Simulation summary

crystal	case	theory	remark	result
bromine-passivated Si(100)-2×1 surface with one bromine atom on each dimer atom	etch step (*Si)2(*SiBr)SiBr + H2O(g) → (*Si)2SiBr(OH) + *SiHBr (H2O breaking the Si-Si dimer bond), 1.18 nm² supercell	RPBE//r2SCAN+rVV10	r2SCAN+rVV10 missed its lab check on barriers	activation barrier (from the adsorbed state) 2.32 eV; transition-state energy (relative to the separated reactants) 2.35 eV; reverse barrier 1.29 eV
α-cristobalite SiO2(101) with 4.9 NH2 per nm²	reaction N-H* + Zr(NMe2)4 → N-Zr(NMe2)3* + HNMe2 (first ligand exchange), 1.63 nm² cell	r2SCAN+rVV10	this method missed its lab check on barriers; the surface is metastable, as it has a lower form	activation barrier (from the adsorbed state) 0.44 eV; transition-state energy (relative to the separated reactants) -0.53 eV; reverse barrier (from the adsorbed products) 0.90 eV; overall barrier (largest rise from any state to a later one, desorption included) 1.04 eV